Computed values

When a surface Hf atom (bonded to 6 O, and to Br of the adsorbate; 1.8 Å below the adsorbate-free surface's top heavy atom) beside the adsorbed product of the step O-H* + O-HfBr3* → (O)2HfBr2* + HBr (earlier: HfBr4 binds at O-H and loses Br as HBr) on hydroxylated ($\bar{1}$11) face of monoclinic-phase HfO$_{2}$ bearing 2.3 terminal and 2.3 bridging OH groups per square nanometer (adsorbate coverage of 0.76 per nm²) is calculated with r2SCAN ΔSCF on r2SCAN+rVV10 geometries (remark: its lab check passed, but had no case like this; its calibration, in a metal, may not carry over; the product may have lower forms; less sure for a transition metal in a compound), the core-level Hf 4f7/2 binding energy (from the vacuum level of the adsorbate-free surface, calibrated to one measured line) is 21.42 eV.
We ran PBEsol ΔSCF on r2SCAN+rVV10 geometries on a Hf atom (in Cl3Hf; bonded to 3 Cl, and to O of the surface) of reacted HfCl4 (split into Cl3Hf (on O) and Cl (on Si)) on SiO$_{2}$ (amorphous, dried, strained and exposed Si, free OH: 1.4/nm²) (adsorbate coverage of 0.69 per nm²) (remark: its lab check passed, but had no case like this; one small patch, and a learned potential made the glass; the surface is metastable, as it has a lower form; its calibration, in a metal, may not carry over; other products may be lower; less sure for a transition metal in a compound) and found that its core-level Hf 4f7/2 binding energy (from the vacuum level of the adsorbate-free surface, calibrated to one measured line) is 22.99 eV.